RbSrBi (P4/nmm) by PBEsol => C33 25.23 GPa, C44 4.62 GPa, VRH Poisson's ratio 0.296, polycrystalline longitudinal elastic wave velocity v_l 2.302 km s⁻¹, aggregate shear-wave velocity V_S 1.240 km s⁻¹, Debye temperature from elastic constants 114.6 K
Cd₂BaO₃ (P3̄m1, no. 164) by optPBE-vdW => C33 148.4 GPa, C44 34.76 GPa, VRH Poisson's ratio 0.363, polycrystalline longitudinal elastic wave velocity v_l 4.406 km s⁻¹, aggregate shear-wave velocity V_S 2.045 km s⁻¹, Debye temperature from elastic constants 272.3 K